First-principles data

| Compound | Space group | System | Method | Remark | Result |
|---|---|---|---|---|---|
| monoclinic CoAsO4 | C2/m | - | HSE06+D3 | - | computed smallest direct gap 4.543 eV |
| hexagonal yttrium fluoroselenide (11-20) | P6_3/mmc | film thickness 3.9 Å | HISS | - | electron affinity 4.62 eV |
| InAl3As4 | I212121 | neutral Li interstitial, 32-atom cell, from the pure elements | HSE06 hybrid DFT | doubtful: it includes the strain energy of another functional's geometry | formation energy 0.62 eV |
| tetragonal Nb3Cu2 | I4/mmm | - | DFT (PBEsol) | - | lowest optical phonon at the zone centre (negative if imaginary) 104.6 cm⁻¹ |
| trigonal TiWCo8Al2 | P3m1 | Vac_Co[0] (site 4 of 4), 36-atom simulation cell, with respect to the elemental phases | r2SCAN meta-GGA | - | formation energy 1.14 eV |
| tetragonal magnesium silicide (1 0 0) | P4/nmm | film thickness 6.2 Å | MACE-MPA-0 (machine-learned potential) | - | surface energy 0.70 J/m2 |
| tetragonal ordered Hg0.75Zn0.25Te (1 0 0) | I-42m | film thickness 12.8 Å | HSE06 hybrid DFT | - | electron affinity 3.94 eV |
| SrSnP2O8 | C2/m | Si substituting for P, 1 in 6 | HSE06 hybrid DFT | - | lattice constant a 8.235 Å; lattice constant b 5.289 Å; lattice constant c 7.512 Å; mean distance from the doped site to its 4 nearest neighbours 1.625 Å; change in volume per atom 0.948 % |
| Ni2Sn2Sb | P-1 | As substituting for Sb, 1 in 6 | BEEF-vdW | doubtful: it includes the strain energy of another functional's geometry | substitution energy -0.01 eV |
| trigonal Hf2ZrSnSe8 | P3m1 | As_Se (site 3 of 8), 1 out of 24 | r²SCAN+D3(BJ) | - | lattice constant a 3.780 Å; lattice constant c 24.49 Å; mean distance from the doped site to its 3 nearest neighbours 2.647 Å; change in volume per atom -1.301 % |
| triclinic ordered Pt5Se0.5S3.5 | P1 | - | r2SCAN meta-GGA | - | mean distance from S to its 4 nearest neighbours 2.404 Å |
| cubic YPdNiIn (1 1 0) | F-43m | film thickness 4.6 Å | r2SCAN meta-GGA | - | density of states within about 0.2 eV of the Fermi level 0.502 states/eV per atom |
| tetragonal Mo2Pd3 (1 1 0) | I4/mmm | film thickness 5.8 Å | r2SCAN meta-GGA | - | density of states within about 0.2 eV of the Fermi level 0.991 states/eV per atom |
| cubic VRh7 | Fm-3m | Va_Rh[0] (next to 10 Rh and 2 V), 32 atoms per supercell | DFT (PBEsol) | - | density of states within about 0.4 eV of the Fermi level 1.123 states/eV per atom |
| orthorhombic LaMn2SiN | Cmcm | Bi_Mn, 1 out of 12 | DFT (PBEsol) | not the ground state; doubtful | substitution energy 2.03 eV |
| LaNi4Si2 | I4/mcm | (101) surface, 12.8 Å film | HSE06 hybrid DFT | doubtful: it includes the strain energy of another functional's geometry | surface energy 1.57 J/m2 |
| Y3Rh2In | P4/mmm | (110) surface, 4.8 Å film | HSE06 hybrid DFT | - | computed band gap 0.00 eV |
| LuPt2Si2 | P4/nmm | Y substituting for Lu, 1 in 8 | r2SCAN meta-GGA | - | substitution energy -0.44 eV |
| BaMg3Ga2 | P-1 | - | r2SCAN meta-GGA | - | density of states within about 0.4 eV of the Fermi level 0.446 states/eV per atom |
| orthorhombic Ce2GdMn6Si6 | Fmmm | - | DFT (PBEsol) | - | mean distance from Ce to its 16 nearest neighbours 3.119 Å |
| orthorhombic beryllium silicon nitride | Pna2_1 | Ge_Be, 1 out of 8 | DFT (PBEsol) | - | computed widest gap near the Fermi level 2.416 eV; computed gap between filled and empty levels 1.324 eV |
| tetragonal strontium titanate | - | Mo_Sr, 1 out of 8 | vdW-DF | doubtful: the moment doesn't fit the electron count, so bands are partly filled on this k-mesh | net spin moment of the cell 3.488 μB; largest spin moment on one atom 2.436 μB |
| orthorhombic Mn3Ga2Al (1 0 0) | Cmmm | film thickness 7.6 Å | GAM | - | computed band gap 0.00 eV |
| monoclinic Cd2HgZn2S5 | Cm | - | r2SCAN meta-GGA | - | electron effective mass 0.15 m_e |